Simulation summary

r2SCAN meta-GGA gives BaAg2Au3 (space group Cmcm) a shear elastic modulus of 20 GPa and an elastic modulus (E) of 55 GPa.
r²SCAN+U gives Ca2VO3 (space group P-3m1) a shear elastic modulus of 93 GPa and an elastic modulus (E) of 227 GPa.
r2SCAN meta-GGA gives Sc6Se5S (space group C2/m) a shear elastic modulus of 51 GPa and an elastic modulus (E) of 128 GPa.
r²SCAN+rVV10 predicts that Tm2RuSn2 (space group C2/m) has a shear elastic modulus of 41 GPa and an elastic modulus (E) of 108 GPa.
r²SCAN+rVV10 predicts that K2GeH6 (space group Fm-3m) has a shear elastic modulus of 13 GPa and an elastic modulus (E) of 31 GPa.
r2SCAN meta-GGA predicts that HfTi2Sb (space group Cmcm) has a shear elastic modulus of 41 GPa and an elastic modulus (E) of 111 GPa.
r²SCAN+rVV10 predicts that Cs2PdBi2 (space group Cmcm) has a shear elastic modulus of 8 GPa and an elastic modulus (E) of 21 GPa.
r2SCAN meta-GGA predicts that CsTe2O6 (space group R-3m) has a shear elastic modulus of 74 GPa and an elastic modulus (E) of 184 GPa.
GGA-PBEsol gives Ti3MoGa2 (space group P-3m1) a shear elastic modulus of 76 GPa and an elastic modulus (E) of 195 GPa.
r²SCAN+rVV10 predicts that GaGe2As (space group I-42d) has a shear elastic modulus of 46 GPa and an elastic modulus (E) of 113 GPa.
r2SCAN meta-GGA gives BaZnAsF (space group P4/nmm) a shear elastic modulus of 31 GPa and an elastic modulus (E) of 79 GPa.
r2SCAN meta-GGA gives ordered BeGe0.5Si0.5P2 (space group I-4) a shear elastic modulus of 73 GPa and an elastic modulus (E) of 175 GPa.